Within HSE06, V<sub>2</sub>O<sub>3</sub>F<sub>2</sub> [P-1, No. 2] is found to have a theoretical band gap of 2.2 eV.

SrCuScS3 [C2/m] was studied in r2SCAN, where its electric field gradient V<sub>zz</sub> at Sr equals 2.61 ×10²¹ V/m², its EFG asymmetry parameter η at the Sr site equals 0.70, its Sr quadrupolar coupling magnitude equals 19.2 MHz, its maximum strontium nuclear quadrupole resonance (NQR) frequency equals 3.07 MHz, its electric field gradient V<sub>zz</sub> at Cu equals 2.12 ×10²¹ V/m² and its EFG asymmetry parameter η at the Cu site equals 0.68.